First-principles data

- bare Ni(111) surface, ordered monolayer of the carboxylic acid C3H6O2 (R-COOH → RCOO* + ½ H2, R = ethyl), areal density 5.5 nm⁻², 2-molecule supercell: rev-vdW-DF2 (remark: not checked against measurements; uncertain by about 0.2 μB) change in spin moment of the ferromagnetic slab upon adsorption 0.2 μB per molecule